We ran ωB97X-D3(BJ) on gaseous CaH2⁺ (doublet, rearranged, cation of: calcium dihydride) and found that its Hirshfeld atomic charge of Ca is 0.90 e, its charge on each hydrogen atom by Hirshfeld partitioning is 0.05 e, its spin population (Hirshfeld) of the calcium atom is 0.97 and its Hirshfeld ρ_s per H atom is 0.01.